Computed values

Ta6PdRhPt4 [I4/mmm] / LDA (VWN) (remark: doubtful: it includes the strain energy of another functional's geometry) / excess enthalpy over a mechanical mixture of P4/mmm Ta3RhPt2 and P4/mmm Ta3PdPt2 -0.963 meV atom⁻¹